First-principles data

| compound | space group | functional | result |
|---|---|---|---|
| Ta<sub>2</sub>V<sub>2</sub>GeSi<sub>7</sub> | Imm2 | PET-OMat-S (machine-learned potential) | lowest zone-centre optic mode frequency (negative when imaginary) 120.5 cm⁻¹ |
| MoPtS4 | C2/m | r²SCAN | near-Fermi-level density of states (DOS, window half-width ≈ 0.2 eV) 0.500 states/eV per atom |